compound, space group, case, functional, result
Nb5Ni, P4/mmm, -, SevenNet-l3i5 (machine-learned potential), lowest optical-branch frequency at the BZ center (negative for an imaginary mode) 64.30 1/cm
Cd4S3Se, Pmm2, -, PBEsol, lowest optical-branch frequency at the BZ center (negative for an imaginary mode) 40.66 1/cm; average κL at 300 K 8.874 W m⁻¹ K⁻¹; isotropic average of the lattice thermal conductivity tensor at 300 K in the absence of isotopic disorder 9.126 W m⁻¹ K⁻¹
Ti4AgSiN2, P-6m2, -, HSE06, lowest optical-branch frequency at the BZ center (negative for an imaginary mode) 85.90 1/cm
BeTe, F-43m, +1.5% shear strain between [110] and [001], GFN1-xTB (tight binding), lowest optical-branch frequency at the BZ center (negative for an imaginary mode) 626.4 1/cm
Mo2Sn3Sb, Fmm2, -, PBEsol, lowest optical-branch frequency at the BZ center (negative for an imaginary mode) 107.9 1/cm
intermetallic Nb2Cr3Mo, R-3m, "(0001) in-plane biaxial strain of +1%, no out-of-plane cell relaxation", PET-OMat-S (machine-learned potential), lowest optical-branch frequency at the BZ center (negative for an imaginary mode) 149.2 1/cm
In5AlAs3Bi3, P3m1, -, N12, lowest optical-branch frequency at the BZ center (negative for an imaginary mode) 22.85 1/cm
Cd2Zn3S3Se2, Imm2, +2% isotropic strain within the (010) plane, PBEsol, lowest optical-branch frequency at the BZ center (negative for an imaginary mode) 43.75 1/cm
bismuth rhodium iodide BiRhI6, C2, uniaxially strained by -0.75% along [100], HSE06+D3(BJ), lowest optical-branch frequency at the BZ center (negative for an imaginary mode) 21.38 1/cm
cesium rubidium potassium hydride CsRb2KH4, Cmmm, -, BEEF-vdW, lowest optical-branch frequency at the BZ center (negative for an imaginary mode) 40.77 1/cm
lanthanum tin selenide La4SnSe3, I4/mmm, -, HSE06, lowest optical-branch frequency at the BZ center (negative for an imaginary mode) 67.87 1/cm
intermetallic Nb5Ir, Cmmm, -, r2SCAN, lowest optical-branch frequency at the BZ center (negative for an imaginary mode) 128.2 1/cm